Computed values

r2SCAN predicts that Sn substituting for Si paired with an interstitial H atom in low quartz (SiO2) (spin magnetic moments of 1 and 0 μB in charge states 0 and -1, respectively) (remark: it has rearranged away from the named sites) has a ΔQ in the one-dimensional configuration coordinate diagram (0/-1) of 8.47 amu^½ Å and a peak atomic displacement for the 0/-1 charge-state pair of 0.53 Å.
r2SCAN+rVV10 predicts that a surface O atom (bonded to 3 In, and to In of the adsorbate; 0.4 Å below the adsorbate-free surface's top heavy atom) beside the adsorbed product of the step O-InMe2* + H2O → O-InMe(OH)* + CH4 (earlier: InMe3 binds at O-H and loses Me as CH4) on hydroxylated bixbyite In2O3(111), with 3.4 bridging OH per nm² (coverage 0.56 per nm²) (remark: the product may have lower forms) has a shortest O–In bond length of 2.17 Å, a maximum O–In bond length of 2.33 Å and an O–In bond length to the adsorbate of 2.07 Å.
HSE06 predicts that F on O's site in amorphous InGaZnO4 (cooled at 270 K/ps) (at an O site originally bonded to Zn at 1.87 Å, Zn at 1.98 Å, In at 2.08 Å, In at 2.22 Å) (remark: a learned potential made the glass; not checked against measurements; one site in one model) has a Fermi level, counted upwards from the conduction band minimum, at which the ion takes two electrons and parts into a neutral O vacancy and a distant ion (charge +1) of 0.68 eV.
ωB97M-V without VV10//ωB97X-D3(BJ) predicts that gaseous Cu(acac)(py) (name: (acetylacetonato)(pyridine)copper) (remark: not checked against measurements) has a mean static electronic polarisability of 24.0 Å3.
binary-encounter-Bethe (BEB) theory on G0W0 levels//ωB97X-D3(BJ) gives gaseous Nb(NtBu)(OH)3 (name: (tert-butylimido)trihydroxoniobium) (remark: not checked against measurements) a peak electron-impact total ionization cross section (TICS) of 24.8 Å² and an electron energy at the ionization cross section maximum of 80 eV.
harmonic transition-state theory on r2SCAN+rVV10//rev-vdW-DF2 predicts that the reaction Si2H6* → SiH3SiH2* + H* on Si-terminated CoSi2(111) precovered with 2.7 Me-amd per nm² (1.49 nm² cell, Me-amd: N,N'-dimethylacetamidinate) (remark: the same calculation in rev-vdW-DF2 missed its lab check on clean surfaces' barriers; the layer has a lower arrangement that the search missed) has a log10 kf(200 °C) in s⁻¹ of 4.5, a log10 kf(300 °C) in s⁻¹ of 5.7, a log10 kf(400 °C) in s⁻¹ of 6.6 and a log10 of the probability of reaction per impinging gas molecule at 300 °C, provided the layer does not block it of -5.6.
PBEsol on HSE06 geometries predicts that Ba on Hf's site next to interstitial Li in monoclinic HfO2 [P21/c] (charge 0, spin 1/2, about C1 symmetry, nucleus: Ba with 8 O at 2.37 to 3.21 Å, part of the defect, 4.41 Å from the atom with the most spin) (remark: this charge is never the stable one; the isotropic part lacks core polarization) has an isotropic ¹³⁷Ba hyperfine coupling a of 45.2 MHz and an anisotropic ¹³⁷Ba hyperfine parameter b (A∥ = a + 2b) of 21.6 MHz.
HSE06-D3(BJ)//r2SCAN+rVV10 gives the etch step *Ga + *AsH2 + HBr(g) → *Ga-Br + AsH3(g) (HBr turning AsH2 into AsH3, with its Br going to Ga; once the site has reacted with 2 HBr) on bare In0.5Ga0.5As(110) (1.46 nm² cell) (remark: not checked against measurements; a better way to the gas may need less; a higher saddle may lie on the way; a lower path may exist; includes a rearrangement after desorption; the alloy is an ordered stand-in) an overall reaction barrier, taken as the greatest climb from any state to a later one on the energy profile including desorption of 1.01 eV.
PBEsol on rescaled r2SCAN geometries predicts that an interstitial He atom in NiSi2 [Fm-3m] (p(He) = 1 bar, compound formation neglected) (remark: not checked against measurements) has a log10 of the helium solubility (atoms per host atom) at 100 °C of -28.1, a log10 of the helium solubility (atoms per host atom) at 400 °C of -18.7 and a log10 of the helium solubility (atoms per host atom) at 800 °C of -14.3.
LAK on r2SCAN geometries predicts that an O atom (bonded to 2 In and 2 Zn; 3.71 Å from the defect) at interstitial H (charge -1; as a hydroxyl; nearest metals Zn at 2.5 Å, In at 2.5 Å, Zn at 2.5 Å, In at 2.9 Å and Zn at 3.1 Å) in In-Zn-O in the amorphous phase (In:Zn at. ratio 2:1) (remark: such values missed their lab check; a learned potential made the glass; it may ionize in a larger cell; metals trap two of the electrons, and in HSE06 such forms are almost never as stable as charge +1) has a C_Q(¹⁷O) of 1.94 MHz.
HSE06 predicts that a regular Si-Si bond with added H and OH near the interface of SiO2 on Si(001) (model 3) (depth in Si = 1.6 Å, relative to interface 1) (remark: one site in one model; a lower structure may be missing; its depth differs with its charge; this method missed its lab check) has a thermodynamic charge-state transition energy (+2/0) from the top of the silicon valence band of 0.03 eV.
r2SCAN gives a suspended (110)-oriented film, 0.62 nm in thickness, of CoSi [P2_13] (Si-terminated 12-layer film, both faces cut 0.58 Å above the next Co/Si layer, one-sided ordered O adsorption of 3.7 atoms/nm² on top, at 300 K, conduction along [001]) (remark: not checked against measurements; magnetic here, unlike the bulk, perhaps spuriously; functionals differ widely on its moments) a width-normalised ballistic conductance for a chemical potential shift of -0.2 eV of 1.75 G₀/nm, a width-normalised ballistic conductance for a chemical potential shift of -0.1 eV of 1.04 G₀/nm, a width-normalised ballistic conductance for a chemical potential shift of +0.1 eV of 0.838 G₀/nm and a width-normalised ballistic conductance for a chemical potential shift of +0.2 eV of 1.98 G₀/nm.
HSE06 predicts that Be substituting for Zn in ordered Mg0.125Zn0.875Se [F-43m] (ordered alloy, 24g site, 4 Se neighbours at a mean 2.46 Å) has a nearest-neighbour distance dNN of Be (neighbour: Se), charge 0 of 2.26 Å and a Be displacement from the ideal lattice site, charge state 0 of 0.02 Å.
rev-vdW-DF2//r2SCAN+rVV10 predicts that the etch step (*Ge)2(*GeH)Ge(SH) + HCl(g) → (*Ge)2(*GeH)GeCl + H2S(g) (HCl replacing SH) on (100) face of germanium in the 2×1 reconstruction, with each dimer passivated by one SH and one H and SH confined to one side of the row (reacting Ge with initial Ge–S 2.27 Å and Ge–Ge 2.45, 2.46, 2.51 Å, 2.27 Å bond cleaved, 1.28 nm² supercell) (remark: r2SCAN+rVV10 missed its lab check on barriers) has a ΔE‡ relative to the adsorbed reactants of 0.67 eV, a transition-state energy relative to the separated reactants of 0.29 eV and an E(TS) − E(adsorbed products) of 0.67 eV.
LAK on r2SCAN geometries gives an O atom (bonded to 2 Ga and 1 Zn at 1.82 to 2.01 Å) in Ga-Zn-O in the amorphous phase (Ga:Zn at. ratio 5:1) (undefected host, quenched structure no. 5) (remark: such values missed their lab check; a learned potential made the glass) a C_Q(¹⁷O) of 4.93 MHz.
PBEsol gives Zn diffusion along the (21-31) twin boundary in hcp Ru (remark: the same calculation in r2SCAN missed its lab check) a substitutional Zn energy relative to the most stable Zn site there of 0.00 eV, an energy of the Zn–vacancy pair on the Ru lattice sites above the Zn ground-state configuration there of 1.12 eV and an energy of the Zn interstitial/interstitialcy relative to the lowest-energy Zn configuration there of 1.21 eV.
r2SCAN predicts that an O atom (bonded to 3 In; 3.00 Å from the defect) at an O vacancy (charge +2; the missing O was bonded to 2 In and 1 Zn; nearest metals Zn at 2.1 Å, In at 2.4 Å, In at 2.8 Å, Zn at 3.1 Å and Zn at 3.1 Å) in amorphous oxide with a metal composition of In:Ga:Zn = 2:1:3 (remark: such values missed their lab check; a learned potential made the glass; includes a lasting rearrangement of the glass) has a C_Q(¹⁷O) of 4.34 MHz and a quadrupolar asymmetry parameter ηQ of 0.30.
PBEsol gives Zr/Mo(110), single adatom at a close-packed step (remark: the same calculation in r2SCAN+rVV10 missed its lab check on barriers) an activation energy for adatom hopping on the upper terrace of 0.293 eV, an Ed for hopping along the lower side of the step edge of 0.471 eV, a step-descent barrier by hopping, from the upper step edge of 1.411 eV, a saddle-point energy for hopping down the step relative to the terrace-diffusion saddle point of 1.472 eV, a step-descent barrier by exchange, from the upper step edge of 0.881 eV and an ES barrier for descent by exchange, E_saddle(step) − E_saddle(terrace) of 0.942 eV.
rev-vdW-DF2 with HSE06 band edges gives Ag substituting for Al in ordered AlSb0.5As0.5 [P-4m2] (atomically ordered alloy, each species in equilibrium with its pure elemental phase) (remark: not checked against measurements) an energy of defect formation with the Fermi level at the gap centre of 2.05 eV and a q minimizing the formation energy E_f(q) at EF = Eg/2 above the VBM of -1 e.
optB86b-vdW on r2SCAN geometries predicts that Ni substituting for Al in Ru2Al3 [I4/mmm] (most favorable crystallographically distinct site) (remark: not checked against measurements) has a defect formation energy of dissolved Ni, chemical potentials fixed by bulk Ni and bulk Al of 1.55 eV.
r2SCAN+rVV10 gives a Si atom (in C3H10NSi; bonded to N and 3 C) of reacted SiMe3(NHSiMe3) (split into C3H9Si (on Si) and C3H10NSi (on Si)) on clean NiSi(010) surface (indexed in Pnma with b as the shortest axis) (coverage 0.44 × 10¹⁴ cm⁻²) (remark: the thin slab distorts; the surface is metastable, as it has a lower form; other products may be lower) a Si-N bond distance of 1.75 Å, a shortest Si–C bond length of 1.86 Å, a maximum Si–C bond length of 1.87 Å and a height along the surface normal, measured from the adsorbate-free slab's topmost heavy atom of 3.2 Å.
HSE06 ΔSCF on r2SCAN+rVV10 geometries gives a C atom (in C2H5S; bonded to 2 H, C and S) of reacted EtSH (split into C2H5S (on La) and H (on O)) on bare hexagonal La2O3(0001) (coverage 0.83 per nm²) (remark: not checked against measurements; other products may be lower; a little less sure, as it converged slowly) a core-level C 1s binding-energy shift relative to C bonded to 2 H, C and S in gaseous EtSH of -1.99 eV.
rev-vdW-DF2 on r2SCAN+rVV10 geometries gives the reaction Si-N + CH3OH → Si-OCH3 + H-N of one molecule with one Si-N bond in amorphous Si2N2O (at one 1.72 Å bond picked for a low transition state, with the attacked Si bonded to 1 O and 3 N, and the leaving N to 3 Si at angles of 87° and 122° to the bond) (remark: not checked against measurements; a learned potential made the glass) a pre-reactive complex energy relative to the separated reactants (free molecule and empty glass) of -0.03 eV.
ωB97M-V/SMD//B3LYP-D4 predicts that the aqueous cleavage of the Si-H bond of Si(CH3)3-H (a cluster model of hydrogen-rich SiC or SiCO) by HF (adduct-free direct pathway, 1 M etchant, 3 added explicit waters) (remark: this method missed its lab check) has a Δ‡G at 25 °C (greatest increase from the reactants or any preceding local minimum) of 127.5 kJ/mol, a decadic logarithm of the Eyring–Polanyi rate per bond in s⁻¹ at 25 °C with etchant at 1 mol dm⁻³ of -9.5 and a log_10 of the second-order transition-state theory rate constant per bond in M⁻¹ s⁻¹ (25 °C, dilute limit) of -9.5.
PBEsol gives NbAl3 [I4/mmm] (TiAl3-type (D022) structure, pulled in tension along [001] under a constant hydrostatic tension of 2 GPa, other stresses allowed to relax, stress and strain zeroed at the hydrostatic state) a true stress in tension at 1% strain of 2.53 GPa, a true stress in tension at 2.5% strain of 6.13 GPa, a true stress in tension at 5% strain of 11.6 GPa, a true stress in tension at 7.5% strain of 16.3 GPa, a true stress in tension at 10% strain of 20.2 GPa and a true stress in tension at 12.5% strain of 23.4 GPa.
HSE06 predicts that Mg substituting for Si paired with an interstitial F atom in 4H-SiC [P6_3mc] (4H polytype, charge 0, spin 1/2, on the quasi-cubic site of Si, about Cs symmetry, nucleus: C with 3 Si at 1.81 to 1.83 Å and 1 Mg at 2.02 Å, 3.61 Å from the atom with the most spin, mean of 2 alike) has an A_iso(¹³C) of 3.29 MHz, a dipolar part of the ¹³C hyperfine interaction, (A∥ − A_iso)/2 of 3.87 MHz, a local spin population from Voronoi analysis of 0.034 electrons, a s contribution to the site's PAW-sphere spin magnetisation of 0.002 electrons and a local p-channel spin population (PAW-sphere projection) of 0.021 electrons.
r2SCAN gives an additional Br atom in a-WSi2 (in one cell, at the most stable site, with nearby atoms W 2.50, W 2.57, Si 2.77 Å away) (remark: a most stable site has a host atom moved to another place, and a lower one may have been missed; a learned potential made the glass) a Bader effective charge of Br of -0.54 e, an approximate partial molar volume of bromine (per atom) of 22.6 Å3 and a Δr_max over all host atoms (found for Si) of 2.32 Å.
RPBE ΔSCF on r2SCAN+rVV10 geometries gives an N atom (bonded to 2 C and Si, and to Pt of the surface) of intact adsorbed SiMe3(NMe2) on bare (111)-oriented platinum surface (coverage 0.94 × 10¹⁴ cm⁻²) (remark: its lab check passed, but had no case like this) a N 1s binding energy (referenced to the Fermi level, calibrated to one measured line) of 398.92 eV.
RPBE//rev-vdW-DF2 predicts that the reaction Al(CH3)2Cl* → Al(CH3)Cl* + CH3* on Al-terminated γ-TiAl(110) precovered with 7.3 Br per nm² (A = 1.37 nm²) (remark: the layer has a lower arrangement that the search missed; the barrier may be too high, as the path starts above the reactants' lowest state; the surface itself rearranges; may include a further rebuilding of the surface; any barrier to entering the layer is left out) has an ETS − E(gas-phase reactant) of 1.16 eV.
r2SCAN predicts that a Si dangling bond (backed by three N) with added H near the interface of Si3N4 on the polar faces of Al0.25Ga0.75N (5.1 Å into the amorphous Si3N4 from interface 2, the N face, (000-1), of Al0.25Ga0.75N against Si3N4) (remark: one site in one model; a lower structure may be missing; not checked against measurements) has an Eb,H (positive if bound) w.r.t. interstitial H 5.7 Å into amorphous Si3N4 at EF = Al0.25Ga0.75N mid-gap of 1.45 eV.
RPBE//rev-vdW-DF2 predicts that the reaction Al(CH3)3F* → Al(CH3)3* + F* on Al-terminated D023-ZrAl3(110) has an activation energy from the adsorbed reactant of 1.26 eV.
r2SCAN predicts that Nb4N3 [I4/mmm] has a clamped-ion bulk modulus under uniform strain of 301 GPa.